Computed values

- NaSn$_5$ [#47]: DFT-r2SCAN total magnetic moment per atom 0.00 μ_B/atom
- Ba3AsN [P63/mmc]: DFT-HSE06 total magnetic moment per atom 0.00 μ_B/atom
- BaTeO$_2$F$_4$ [#8]: DFT-r2SCAN total magnetic moment per atom 0.00 μ_B/atom
- F3Li2Rb [I4/mmm]: DFT-r2SCAN total magnetic moment per atom 0.00 μ_B/atom
- zinc-blende gallium monoarsenide [#216]: r2SCAN+rVV10 total magnetic moment per atom 0.00 μ_B/atom
- Ba$_2$ThMn$_2$As$_4$ [#12]: DFT-r2SCAN total magnetic moment per atom 0.00 μ_B/atom
- Hg$_2$BrCl [#62]: DFT-r2SCAN total magnetic moment per atom 0.00 μ_B/atom
- LuAsO4 [I41/a]: PBE0 total magnetic moment per atom 0.00 μ_B/atom